DD-RSH-CAM run on ordered Mg₀.₅Zn₀.₅Se [No. 115], B substitutional on Zn, alloy with ordered site occupancies finished: distance from the B atom to its nearest neighbour, Se (charge +1) = 2.11 Å, displacement of the B atom from the lattice site (charge +1) = 0.00 Å, distance from the B atom to its nearest neighbour, Se (charge -1) = 2.18 Å, displacement of the B atom from the lattice site (charge -1) = 1.51 Å